{"formula": "FeMnF₅", "sg": "C2/c", "xc": "r2SCAN+U, with HSE06's ε∞", "highest vibration at Γ, with the longitudinal shift [cm⁻¹]": 674, "static birefringence": 1.84}
{"formula": "NbAlMnO₅", "sg": "P1̄", "xc": "r2SCAN+U, with HSE06's ε∞", "highest vibration at Γ, with the longitudinal shift [cm⁻¹]": 932}
{"formula": "marcasite lithium superoxide", "xc": "r2SCAN, with HSE06's ε∞", "highest vibration at Γ, with the longitudinal shift [cm⁻¹]": 1232, "polar coupling factor 1/ε∞ − 1/ε0": 0.216}
{"formula": "inverse trirutile WV₂O₆", "xc": "r2SCAN+U, with HSE06's ε∞", "highest vibration at Γ, with the longitudinal shift [cm⁻¹]": 843, "largest principal refractive index": 2.49}
{"formula": "VTaTiO₆", "sg": "P4̄2₁m", "xc": "r2SCAN, with HSE06's ε∞", "highest vibration at Γ, with the longitudinal shift [cm⁻¹]": 851, "largest principal refractive index": 2.41}
{"formula": "VTa₂O₆", "sg": "P4₂/mnm", "xc": "r2SCAN, with HSE06's ε∞", "highest vibration at Γ, with the longitudinal shift [cm⁻¹]": 831, "largest principal refractive index": 2.58}
{"formula": "Ta₂SnCoO₈", "sg": "Cmmm", "xc": "r2SCAN+U, with HSE06's ε∞", "highest vibration at Γ, with the longitudinal shift [cm⁻¹]": 838, "static birefringence": 5.54}
{"formula": "Sc₃Gd₅O₁₂", "sg": "P1̄", "xc": "r2SCAN, with HSE06's ε∞", "highest vibration at Γ, with the longitudinal shift [cm⁻¹]": 683}
{"formula": "Na10Cu5Ti4SnO20", "sg": "C2/m", "xc": "r2SCAN+U, with HSE06's ε∞", "highest vibration at Γ, with the longitudinal shift [cm⁻¹]": 680, "static birefringence": 3.78}
{"formula": "MnTi2O5", "sg": "Cmcm", "xc": "r2SCAN+U, with HSE06's ε∞", "highest vibration at Γ, with the longitudinal shift [cm⁻¹]": 844, "static birefringence": 1.04}
{"formula": "Ba3Sc2IrO9", "sg": "Immm", "xc": "r2SCAN, with PBEsol+U's ε∞", "highest vibration at Γ, with the longitudinal shift [cm⁻¹]": 763, "largest principal refractive index": 2.93}
{"formula": "LiO3", "sg": "Imm2", "xc": "r2SCAN, with HSE06's ε∞", "highest vibration at Γ, with the longitudinal shift [cm⁻¹]": 1103, "polar coupling factor 1/ε∞ − 1/ε0": 0.222}
{"formula": "CrNbO4", "sg": "C2/m", "xc": "r2SCAN+U, with HSE06's ε∞", "highest vibration at Γ, with the longitudinal shift [cm⁻¹]": 1001, "static birefringence": 1.19}
{"formula": "chromium orthovanadate", "sg": "Pmn2₁", "xc": "r2SCAN+U, with HSE06's ε∞", "highest vibration at Γ, with the longitudinal shift [cm⁻¹]": 853, "largest principal refractive index": 2.81}
{"formula": "NiAs₂O₄", "sg": "P4₂/mbc", "xc": "r2SCAN+U, with HSE06's ε∞", "highest vibration at Γ, with the longitudinal shift [cm⁻¹]": 826, "static birefringence": 0.75}
{"formula": "iron(III) antimonate", "sg": "I4₁md", "xc": "r2SCAN+U, with HSE06's ε∞", "highest vibration at Γ, with the longitudinal shift [cm⁻¹]": 773}
{"formula": "orthorhombic CaVO3", "sg": "Pnma", "xc": "r2SCAN+U, with HSE06's ε∞", "highest vibration at Γ, with the longitudinal shift [cm⁻¹]": 833, "largest principal refractive index": 2.47}
{"formula": "Na6Cu3Ti2GeO12", "sg": "C2/m", "xc": "r2SCAN+U, with HSE06's ε∞", "highest vibration at Γ, with the longitudinal shift [cm⁻¹]": 678, "static birefringence": 2.81}
{"formula": "Be₄Cu₂SiO₈", "sg": "P4₂/mcm", "xc": "r2SCAN+U, with HSE06's ε∞", "highest vibration at Γ, with the longitudinal shift [cm⁻¹]": 1101, "width of negative permittivity between 770 and 1250 cm⁻¹ [cm⁻¹]": 64}
{"formula": "tapiolite-(Mn) (manganese tantalate)", "xc": "r2SCAN+U, with HSE06's ε∞", "highest vibration at Γ, with the longitudinal shift [cm⁻¹]": 882, "static birefringence": 0.47}
{"formula": "inverse trirutile MoCr₂O₆", "xc": "r2SCAN+U, with HSE06's ε∞", "highest vibration at Γ, with the longitudinal shift [cm⁻¹]": 811, "largest principal refractive index": 2.65}
{"formula": "SrV10O15", "sg": "Cmce", "xc": "r2SCAN+U, with HSE06's ε∞", "highest vibration at Γ, with the longitudinal shift [cm⁻¹]": 712, "largest principal refractive index": 3.14}